{"formula": "GaCBr", "sg": "P-3m1", "case": "in the GaCI lattice", "xc": "rev-vdW-DF2", "DOS near EF (about ±0.2 eV) [states/eV per atom]": 0.145}
{"formula": "Mg3SnSe2Te2", "sg": "Pmmm", "xc": "DFT (PBE)", "DOS near EF (about ±0.2 eV) [states/eV per atom]": 0.066}